{"compound": "gas-phase DEA reaction AsO2Cl + e⁻ → AsOCl⁻ + O", "method": "ωB97M-V//ωB97X-D3(BJ)", "remark": "not checked against measurements", "thermochemical reaction threshold ΔE(0 K) [eV]": 0.95}
{"compound": "the gas-phase dissociative electron attachment e⁻ + Mo(NH2) → Mo⁻ + NH2", "method": "ωB97M-V//ωB97X-D3(BJ)", "remark": "not checked against measurements; a structure keeps a stray imaginary mode", "thermochemical reaction threshold ΔE(0 K) [eV]": 2.14}
{"compound": "gas-phase dissociative ionization e⁻ + BCl(NMe2)2 → B(NMe2)2⁺ + Cl + 2 e⁻", "method": "B2GP-PLYP-D3(BJ)//ωB97X-D3(BJ)", "remark": "not checked against measurements", "thermochemical reaction threshold ΔE(0 K) [eV]": 10.00}
{"compound": "gas-phase dissociative electron attachment e⁻ + GaMe3(SMe2) → GaMe2(SMe2) + CH3⁻", "method": "PBE0-D3(BJ)//ωB97X-D3(BJ)", "remark": "not checked against measurements", "thermochemical reaction threshold ΔE(0 K) [eV]": 3.23}
{"compound": "gas-phase dissociative electron attachment e⁻ + TiCpCl → TiCl⁻ + Cp", "method": "ωB97M-V//ωB97X-D3(BJ)", "remark": "not checked against measurements", "thermochemical reaction threshold ΔE(0 K) [eV]": 3.43}
{"compound": "the gas-phase dissociative electron attachment e⁻ + SiOBr → SiBr + O⁻", "method": "B2GP-PLYP-D3(BJ)//ωB97X-D3(BJ)", "remark": "not checked against measurements", "thermochemical reaction threshold ΔE(0 K) [eV]": 4.23}
{"compound": "dissociative ionization of gas-phase IrH2Cl2 by electron impact to give IrHCl2⁺ + H + 2e⁻", "method": "CCSD(T)//ωB97X-D3(BJ)", "remark": "not checked against measurements", "thermochemical reaction threshold ΔE(0 K) [eV]": 12.46}
{"compound": "gas-phase dissociative electron attachment e⁻ + SbCl2(OEt) → SbCl(OEt) + Cl⁻", "method": "ωB97M-V//ωB97X-D3(BJ)", "remark": "not checked against measurements", "thermochemical reaction threshold ΔE(0 K) [eV]": -0.04}
{"compound": "the gas-phase dissociative electron attachment e⁻ + IrI2 → IrI⁻ + I", "method": "r2SCAN-D4//ωB97X-D3(BJ)", "remark": "not checked against measurements; includes a large, rough spin-orbit shift; a ground state's spin is unsure", "thermochemical reaction threshold ΔE(0 K) [eV]": 1.00}
{"compound": "dissociative electron capture by gaseous MoF2(OH) to form the MoF2⁻ anion and neutral OH", "method": "ωB97M-V//ωB97X-D3(BJ)", "remark": "not checked against measurements; a ground state's spin is unsure", "thermochemical reaction threshold ΔE(0 K) [eV]": 3.14}
{"compound": "the gas-phase dissociative electron attachment e⁻ + Si(OH)(OtBu)3 → Si(OtBu)3⁻ + OH", "method": "r2SCAN-D4//ωB97X-D3(BJ)", "remark": "not checked against measurements", "thermochemical reaction threshold ΔE(0 K) [eV]": 4.56}
{"compound": "the gas-phase ion-pair formation e⁻ + GaH2(NHMe) → GaH2⁻ + NHMe⁺ (rearranged) + e⁻", "method": "r2SCAN-D4//ωB97X-D3(BJ)", "remark": "not checked against measurements", "thermochemical reaction threshold ΔE(0 K) [eV]": 8.57}
{"compound": "gas-phase dissociative electron attachment e⁻ + LaMeCl2 → LaCl2 + CH3⁻", "method": "PBE0-D3(BJ)//ωB97X-D3(BJ)", "remark": "not checked against measurements", "thermochemical reaction threshold ΔE(0 K) [eV]": 2.78}
{"compound": "gas-phase GeF(OH)2⁺ production via e⁻ + GeF(OH)3 → GeF(OH)2⁺ + OH + 2e⁻", "method": "CCSD(T)//ωB97X-D3(BJ)", "remark": "not checked against measurements", "thermochemical reaction threshold ΔE(0 K) [eV]": 12.93}
{"compound": "the gas-phase dissociative ionization e⁻ + GeHCl → GeH⁺ + Cl + 2 e⁻", "method": "ωB97M-V//ωB97X-D3(BJ)", "remark": "not checked against measurements", "thermochemical reaction threshold ΔE(0 K) [eV]": 11.71}
{"compound": "the gas-phase ion-pair formation e⁻ + RhCl2(OH) → RhCl2⁺ + OH⁻ + e⁻", "method": "r2SCAN-D4//ωB97X-D3(BJ)", "remark": "not checked against measurements; a ground state's spin is unsure", "thermochemical reaction threshold ΔE(0 K) [eV]": 10.50}